Simulation summary

Q: What does HSE06 hybrid DFT give for manganese replacing titanium (MnTi) (15-fold site) in Sn3 Ti5 [#193] (1/20 substitution)?
A: The DOS within ~0.4 eV of E_F is 0.479 states/eV per atom, the spin polarization around the Fermi energy is 2.27 %, the net μ_spin per cell is 4.558 μB and the maximum spin magnetic moment on a single atom is 4.378 μB.

Task: estimate the HSE06 hybrid DFT result for W substituting for Sb in Sb2Se2Te [R-3m] (1 in 14).
Answer: computed max. energy gap near E_F 0.453 eV, computed occupied-unoccupied gap 0.453 eV, net μ_spin per cell 3 μB and maximum spin magnetic moment on a single atom 2.022 μB

Q: What does PET-OMat-S (machine-learned potential) give for Mg2Cd4TeSe5 [P1]?
A: The V/N is 30 Å^3/atom.

Task: estimate the r2SCAN meta-GGA result for Nb8 Pd1 [#69].
Answer: V/N 18 Å^3/atom

Task: estimate the LDA (VWN) result for Mg1 Pd2 Zn1 [#123].
Answer: DOS within ~0.4 eV of E_F 0.229 states/eV per atom

Task: estimate the r2SCAN meta-GGA result for platinum replacing cobalt (PtCo) in Co1 Fe3 P4 [#6] (1/4 substitution) (remark: doubtful).
Answer: DOS within ~0.4 eV of E_F 0.318 states/eV per atom, net μ_spin per cell 3.189 μB and maximum spin magnetic moment on a single atom 1.151 μB

Q: What does HSE06 hybrid DFT give for the (010) surface plane of Ag1 Ga1 S3 Zn1 [#8] (d_slab = 3.8 Å)?
A: The E_vac − E_CBM is 3.2 eV.

Q: What does r2SCAN meta-GGA give for Hf3 Ir6 Sc4 Ti1 [#8]?
A: The V/N is 19 Å^3/atom.

Task: estimate the r2SCAN meta-GGA result for Ge substituting for P (site 1 of 2) in Al2NP [Cm] (1 in 8) (remark: doubtful).
Answer: net μ_spin per cell 0.333 μB and maximum spin magnetic moment on a single atom 0.070 μB

Task: estimate the PBEsol+DMFT result for Co2 Hf2 Zn1 [#71].
Answer: maximum long-time d-shell magnetic moment in the paramagnetic phase 0.144 μB, largest instantaneous d-electron local moment 1.413 μB and quasiparticle mass enhancement 1.193

Q: What does r2SCAN meta-GGA give for the (112̄0) surface plane of Hf3 P4 Ti1 [#156] (d_slab = 7.2 Å)?
A: The E_vac − E_F is 4.1 eV.

Task: estimate the GGA-PBEsol result for the (100) surface plane of Co5 Ti1 [#65] (d_slab = 7.0 Å) (remark: doubtful).
Answer: DOS within ~0.2 eV of E_F 1.234 states/eV per atom, spin polarization around the Fermi energy -60.47 % and maximum spin magnetic moment on a single atom 1.685 μB

Task: estimate the SevenNet-0 (machine-learned potential) result for Co4 Mo1 Nb1 [#164].
Answer: C44 26.84 GPa, Voigt-Reuss-Hill Poisson ratio ν_VRH 0.412, polycrystalline longitudinal sound velocity 5.357 km/s, polycrystalline transverse sound velocity 2.072 km/s and Debye temperature from elastic constants 301.5 K

Task: estimate the vdW-DF2 result for In1 P1 S1 Zn1 [#160].
Answer: hole effective mass m_h* harmonically averaged over directions 0.186 m_0

Q: What does DFT-LDA give for C1 Si3 [#187]?
A: The DOS within ~0.4 eV of E_F is 0.220 states/eV per atom.

Q: What does PET-OMAD-S (machine-learned potential) give for S1 Sn1 Y2 [#141]?
A: The modulus of rigidity (Hill average) is 32.41 GPa, the Hill Young's modulus E_H is 83.99 GPa, the C11 is 163.6 GPa, the C12 is 19.68 GPa, the C13 is 15.52 GPa and the C33 is 189.0 GPa.